Calculations on the (Mg$_\text{Al}$ + B$_\text{Al}$) complex in AlN (charge 0, spin 1/2, about Cs symmetry, nucleus: N with 1 B at 1.47 Å, 2 Al at 1.90 to 1.91 Å and 1 Mg at 2.12 Å, 3.26 Å from the atom with the most spin) with hybrid DFT (HSE06) yield a smallest-magnitude principal value of the ¹⁴N hyperfine tensor of 0.59 MHz, a ¹⁴N principal hyperfine coupling constant (middle by magnitude) of 0.68 MHz, a principal ¹⁴N hyperfine coupling constant of largest magnitude of 4.77 MHz and a part of the ¹⁴N hyperfine constant a$_{iso}$ due to core-electron spin polarization of -1.28 MHz.